We ran r2SCAN+rVV10 on LiRbTeI6 [P312] and found that its principal EFG component Vzz at the Rb site is -1.45 ×10²¹ V/m², its asymmetry parameter η of the Rb EFG tensor is 0.00, its absolute value of the nuclear quadrupole coupling constant of rubidium is 4.67 MHz, its frequency of the uppermost Rb NQR line is 2.34 MHz, its principal EFG component Vzz at the Li site is 0.00 ×10²¹ V/m² and its principal EFG component Vzz at the Te site is 0.194 ×10²¹ V/m².

We ran r2SCAN on Sc3Ni8Pt [R3m] and found that its 3d-projected electron count per Sc site in the occupied bands is 1.9, its centroid of the occupied Sc 3d PDOS (EF = 0) is -2.40 eV, its 3d-projected electron count per Ni site in the occupied bands is 8.9, its centroid of the occupied Ni 3d PDOS (EF = 0) is -1.95 eV, its 5d-projected electron count per Pt site in the occupied bands is 9.1 and its centroid of the occupied Pt 5d PDOS (EF = 0) is -3.21 eV.

We ran r2SCAN on PtRuCoTa [Pmmm] and found that its elastic tensor component C44 is 175 GPa, its elastic tensor component C55 is 197 GPa and its elastic tensor component C66 is 168 GPa.

When UAc2K2S6 [C2/m] is calculated with r2SCAN+rVV10, the CBM effective mass is 9.80 m₀.

When ordered In0.2Ga0.6Al0.2 [C2/m] is calculated with r2SCAN, the average Bader volume of In is 25.2 Å³, the average Bader volume of Ga is 20.5 Å³ and the average Bader volume of Al is 13.8 Å³.

When Zr3Ti [P63/mmc] is calculated with r2SCAN, the plasma energy ħω_p is 3.73 eV, the Fermi-surface rms average of vF is 3.90 ×10⁵ m/s, the electrical resistivity times electron MFP is 14.9 ×10⁻¹⁶ Ω m², the ħω_p,min is 3.68 eV, the ωp,max is 3.84 eV and the best-axis ρλ is 12.5 ×10⁻¹⁶ Ω m².

When GaCoLa2C [P4/mmm] is calculated with r2SCAN, the plasma energy ħω_p is 2.57 eV, the Fermi-surface rms average of vF is 3.66 ×10⁵ m/s, the electrical resistivity times electron MFP is 30.6 ×10⁻¹⁶ Ω m², the ħω_p,min is 2.33 eV, the ωp,max is 2.68 eV and the best-axis ρλ is 29.7 ×10⁻¹⁶ Ω m².

We ran r2SCAN on NbCoTlSe3 [P21/m] and found that its V/N is 23.3 Å^3/atom.